transition-state theory on rev-vdW-DF2//r²SCAN+rVV10 (no better than guessing on published processes) run on bare ruthenium(0001) versus amorphous SiO2, OH coverage 4.1 nm⁻², initial uptake of tricarbonyl(trimethylenemethane)ruthenium after the inhibitor 1,2,4-triazole (100 Pa; a layer with a one-molecule gap in each cell wherever it stays), precursor at 10 Pa (remark: this method missed its lab check on sticking probabilities; first steps on ideal surfaces, not a film's selectivity; one patch of a glass that a learned potential made; the reference surface relaxed to a lower form; the slab has a lower form; this approach missed its lab check on selectivity; uptake on Ru(0001) is rough) finished: decadic logarithm of the uptake rate ratio r(Ru(0001))/r(SiO2) at 150 °C = 8.7